silanol-terminated SiO₂ (α-cristobalite, (101) face) with 4.9 single ≡Si–OH sites per nm², Si atom (in C6H18SbSi2Sn; bonded to 3 C and Sb; one of 2 alike) of the adsorbed product of the step O-SnCl* + Sb(SiMe3)3 → O-Sn(Sb(SiMe3)2)* + SiMe3Cl (earlier: SnCl2 binds at O-H and loses Cl as HCl), coverage 0.61 × 10¹⁴ cm⁻²; r²SCAN on r²SCAN+rVV10 geometries (remark: the product may have lower forms; less sure, as electrons probably drifted into a level that the hole pulls down); Bader charge of Si (with the core hole, counting its charge): 1.25 e; adsorbate's gain of Bader electrons with the core hole (which overstates the charge transfer): 0.11
4H-carborundum (P6₃mc), F–Sc complex (Fᵢ–Sc_Si), 4H host, defect charge 0, C site (C–Si 4 × 1.89 Å) and Si site (Si–C 4 × 1.88–1.89 Å); r2SCAN meta-GGA; Bader charge of Si (mean over 2 atoms 3.3 Å from the defect's centre): 2.69 e; Bader charge of C (mean over 2 atoms 3.5 Å from the defect's centre): -2.71 e; Bader charge of C (mean over 2 atoms 4.8 Å from the defect's centre): -2.73 e; Bader charge of Si (one atom 5.1 Å from the defect's centre): 2.73 e
clean Si(100)-p(2×2) surface with asymmetric dimers, surface Si atom (bonded to 3 Si, and to N of the adsorbate; 0.3 Å below the adsorbate-free surface's top heavy atom; one of 2 alike) beside intact adsorbed SiH2(NEt2)2, coverage 0.42 × 10¹⁴ cm⁻²; r²SCAN on r²SCAN+rVV10 geometries (remark: partly dissociated, with a bond stretched by over 18%; at best metastable, as a reacted form is lower); Bader charge of Si (ground state): 0.52 e; Bader charge of Si (with the core hole, counting its charge): -0.45 e; range of the initial-state Si 2p3/2 shifts over the like atoms (highest less lowest): 0.05 eV